DFT results

Calculations on R-3 CaSnF6(01-12) on I-42d CuGaS2(101) with r2SCAN+rVV10 with HSE06 band edges yield a valence offset (film less substrate) of -6.09 eV and a conduction offset (film less substrate) of -0.307 eV.

With r2SCAN+rVV10 with HSE06 band edges, we obtain for Li2Te (110) (Fm-3m) on CuInSe2 (110) (I-42d) a valence offset (film less substrate) of -0.528 eV and a conduction offset (film less substrate) of 1.65 eV.

With r2SCAN+rVV10 with HSE06 band edges, we obtain for MoO3 (100) (Pnma) on SrMg2As2 (0001) (P-3m1) a valence offset (film less substrate) of -2.64 eV and a conduction offset (film less substrate) of -1.29 eV.

With r2SCAN+rVV10 with HSE06 band edges, we obtain for AgCoO2 (0001) (P6_3/mmc) on NdGaO3 (110) (Pnma) (remark: 4f levels left out) a valence offset (film less substrate) of 1.57 eV and a conduction offset (film less substrate) of -1.31 eV.

Calculations on ZnO (11-20) (P6_3mc) on LiNbO2 (0001) (P6_3/mmc) with r2SCAN+rVV10 with HSE06 band edges yield a valence offset (film less substrate) of -2.56 eV and a conduction offset (film less substrate) of -2.39 eV.

Calculations on KHgF3 (100) (Pm-3m) on SnO2 (100) (P4_2/mnm) with r2SCAN+rVV10 with HSE06 band edges yield a valence offset (film less substrate) of 0.684 eV and a conduction offset (film less substrate) of -0.00130 eV.

With r2SCAN+rVV10 with HSE06 band edges, we obtain for CdSe (0001)A (P6_3mc) on NiTiO3 (0001) (R-3) a valence offset (film less substrate) of 1.74 eV and a conduction offset (film less substrate) of -0.971 eV.

With r2SCAN+rVV10 with HSE06 band edges, we obtain for SrMg2Bi2 (0001) (P-3m1) on Rb2SnCl6 (111) (Fm-3m) a valence offset (film less substrate) of 3.29 eV and a conduction offset (film less substrate) of 0.0804 eV.

With r2SCAN+rVV10 with HSE06 band edges, we obtain for SrMoO4 (001) (I4_1/a) on Si3N4 (10-10) (P31c) a valence offset (film less substrate) of -2.97 eV and a conduction offset (film less substrate) of -3.93 eV.

With r2SCAN+rVV10 with HSE06 band edges, we obtain for LuNbO4 (010) (C2/c) on GeSb2Te4 (0001) (R-3m) a valence offset (film less substrate) of -3.83 eV and a conduction offset (film less substrate) of 1.14 eV.

Calculations on SmSI (0001) (R-3m) on InGaAs2 (100) (P-4m2) [zincblende (110)], coincidence cell 2 with r2SCAN+rVV10 with HSE06 band edges (remark: 4f levels left out) yield a valence offset (film less substrate) of -2.00 eV and a conduction offset (film less substrate) of 0.616 eV.

Calculations on YF3 (010) (Pnma) on RbCl (100) (Fm-3m) with r2SCAN+rVV10 with HSE06 band edges yield a valence offset (film less substrate) of -2.70 eV and a conduction offset (film less substrate) of 1.32 eV.

Calculations on Ag3PO4 (100) (P-43n) on SrTiO3 (100) (Pm-3m) with r2SCAN+rVV10 with HSE06 band edges yield a valence offset (film less substrate) of 0.803 eV and a conduction offset (film less substrate) of -0.764 eV.

With r2SCAN+rVV10 with HSE06 band edges, we obtain for Al2O3 (01-12) (R-3c) on CuGaSe2 (101) (I-42d) a valence offset (film less substrate) of -3.10 eV and a conduction offset (film less substrate) of 3.74 eV.

Calculations on CuGaO2 (11-20) (R-3m) on CaH2 (001) (Pnma) with r2SCAN+rVV10 with HSE06 band edges yield a valence offset (film less substrate) of 0.955 eV and a conduction offset (film less substrate) of -0.734 eV.

Calculations on Al2O3 (100) (C2/m) on CuBr (100) (F-43m) with r2SCAN+rVV10 with HSE06 band edges yield a valence offset (film less substrate) of -2.51 eV and a conduction offset (film less substrate) of 1.94 eV.

With r2SCAN+rVV10 with HSE06 band edges, we obtain for ZrO2 (110) (Pca2_1) on Zn2SiO4 (11-20) (R-3) a valence offset (film less substrate) of -0.118 eV and a conduction offset (film less substrate) of 0.532 eV.

Calculations on ZnPdF6 (01-12) (R-3) on SrCO3 (101) (Pnma) with r2SCAN+rVV10 with HSE06 band edges yield a valence offset (film less substrate) of -2.35 eV and a conduction offset (film less substrate) of -4.85 eV.

With r2SCAN+rVV10 with HSE06 band edges, we obtain for F-43m YPtSb(100) on Fm-3m LiH(100) a valence offset (film less substrate) of 3.01 eV and a conduction offset (film less substrate) of -0.307 eV.

Calculations on BaHBr (001) (P4/nmm) on Si (111) (Fd-3m) with r2SCAN+rVV10 with HSE06 band edges yield a valence offset (film less substrate) of -1.90 eV and a conduction offset (film less substrate) of 1.07 eV.

With r2SCAN+rVV10 with HSE06 band edges, we obtain for F-43m AlAs(110) on Pnma LaScO3(100) a valence offset (film less substrate) of 3.01 eV and a conduction offset (film less substrate) of -0.845 eV.

With r2SCAN+rVV10 with HSE06 band edges, we obtain for Li2O (111) (Fm-3m) on LaInO3 (110) (Pnma) a valence offset (film less substrate) of 0.0645 eV and a conduction offset (film less substrate) of 2.38 eV.

With r2SCAN+rVV10 with HSE06 band edges, we obtain for CaSe (100) (Fm-3m) on GaTe (20-1) (C2/m) a valence offset (film less substrate) of -0.138 eV and a conduction offset (film less substrate) of 1.06 eV.

Calculations on KLaO2 (10-14) (R-3m) on MgF2 (100) (P4_2/mnm) with r2SCAN+rVV10 with HSE06 band edges yield a valence offset (film less substrate) of 5.31 eV and a conduction offset (film less substrate) of 0.810 eV.

With r2SCAN+rVV10 with HSE06 band edges, we obtain for Pm-3m BaZrO3(110) on Fd-3m Gd2Ti2O7(110) (remark: 4f levels left out) a valence offset (film less substrate) of 0.240 eV and a conduction offset (film less substrate) of 0.428 eV.

With r2SCAN+rVV10 with HSE06 band edges, we obtain for Na2HgO2 (001) (I4/mmm) on MoSe2 (0001) (P6_3/mmc) a valence offset (film less substrate) of 0.255 eV and a conduction offset (film less substrate) of 1.64 eV.

With r2SCAN+rVV10 with HSE06 band edges, we obtain for F-43m TiPtGe(100) on C2/m Ga2O3(100) a valence offset (film less substrate) of 3.47 eV and a conduction offset (film less substrate) of 0.802 eV.

With r2SCAN+rVV10 with HSE06 band edges, we obtain for Ca2PI (10-14) (R-3m) on Si (100) (Fd-3m) a valence offset (film less substrate) of -0.723 eV and a conduction offset (film less substrate) of 0.486 eV.

With r2SCAN+rVV10 with HSE06 band edges, we obtain for Ca3WO6 (10-1) (P2_1/c) on BaSnO3 (110) (Pm-3m) a valence offset (film less substrate) of 0.0898 eV and a conduction offset (film less substrate) of 2.12 eV.

With r2SCAN+rVV10 with HSE06 band edges, we obtain for GeTe (11-20) (R3m) on NbFeSb (110) (F-43m), coincidence cell 2 a valence offset (film less substrate) of 0.640 eV and a conduction offset (film less substrate) of 0.0891 eV.

With r2SCAN+rVV10 with HSE06 band edges, we obtain for BaCO3 (001) (Pnma) on MoS2 (0001) (P6_3/mmc) a valence offset (film less substrate) of -0.308 eV and a conduction offset (film less substrate) of 4.51 eV.

Calculations on BN (0001) (P6_3/mmc) on BaAu2O4 (110) (I4_1/a) with r2SCAN+rVV10 with HSE06 band edges yield a valence offset (film less substrate) of -0.640 eV and a conduction offset (film less substrate) of 1.87 eV.